compound; symmetry; functional; remark; result; experiment
C5H5NS3; P-1, triclinic; r2SCAN+D3(BJ); -; "density 1.696 g/cm³; mean distance to the nearest neighbour 1.288 Å; lattice constant a 3.843 Å; lattice constant b 6.427 Å; lattice constant c 14.43 Å; mean distance from the S site to its first shell of neighbours 1.587 Å"; -
Mg4Ge3Se5Te2; R3m, rhombohedral; r²SCAN; -; "density 5.014 g/cm³; mean distance to the nearest neighbour 2.811 Å; lattice constant a 4.016 Å; lattice constant c 68.67 Å; mean distance from the Ge site to its 6 nearest neighbours 2.875 Å"; -
PtPd5Lu2Si; Cm, monoclinic; r²SCAN; -; "density 11.92 g/cm³; mean distance to the nearest neighbour 2.471 Å; lattice constant a 9.758 Å; lattice constant b 5.638 Å; lattice constant c 6.458 Å; β of the conventional cell 119.9 °"; -
BeO; Fm-3m; PBEsol; -; "density 3.494 g/cm³; mean distance to the nearest neighbour 1.811 Å; lattice constant a 3.623 Å; shortest distance from Be to another atom 1.811 Å"; BeO (hexagonal, P63mc): density = 3008 kg/m³
Re3Ir; Pm-3m; r²SCAN; -; "density 21.45 g/cm³; mean distance to the nearest neighbour 2.739 Å; lattice constant a 3.874 Å; mean distance from the Re site to its 12 nearest neighbours 2.739 Å"; -
C16H4Cl4As4; P-1, triclinic; r2SCAN+D3(BJ); -; "density 2.474 g/cm³; mean distance to the nearest neighbour 1.418 Å; lattice constant a 5.235 Å; lattice constant b 8.439 Å; lattice constant c 9.753 Å; mean distance from the As site to its 2 nearest neighbours 1.899 Å"; -
Co4NbTa; P-6m2, hexagonal; r²SCAN; -; "density 10.86 g/cm³; mean distance to the nearest neighbour 2.507 Å; lattice constant a 4.784 Å; lattice constant c 15.72 Å"; -
Cu2RbCsSbP; P-3m1, trigonal; PBEsol; -; "density 4.873 g/cm³; mean distance to the nearest neighbour 2.813 Å; lattice constant a 4.144 Å; lattice constant c 22.82 Å; mean distance from the Cu site to its 3 nearest neighbours 2.393 Å"; -
NbTaPdTe6; Cm, monoclinic; r2SCAN+rVV10; -; "density 7.719 g/cm³; mean distance to the nearest neighbour 2.716 Å; lattice constant a 13.72 Å; lattice constant b 3.585 Å; lattice constant c 11.26 Å; β of the conventional cell 117.1 °"; -
ZnSe; P63mc, hexagonal; HSE06; -; "density 5.174 g/cm³; mean distance to the nearest neighbour 2.468 Å; lattice constant a 4.030 Å; lattice constant c 32.94 Å; mean distance from the Se site to its 4 nearest neighbours 2.469 Å"; ZnSe (cubic, F-43m): density = 5.262 g/cm³ (single crystal, 298 K)
Mn5Pt; C2/m; PBEsol; doubtful; "density 11.07 g/cm³; mean distance to the nearest neighbour 2.465 Å; lattice constant a 7.997 Å; lattice constant b 3.603 Å; lattice constant c 5.114 Å; β of the conventional cell 107.0 °"; -
Al2Mg4Y3; C2/m, monoclinic; r²SCAN; -; "density 3.164 g/cm³; mean distance to the nearest neighbour 2.960 Å; lattice constant a 11.02 Å; lattice constant b 4.929 Å; lattice constant c 9.269 Å; β of the conventional cell 119.4 °"; -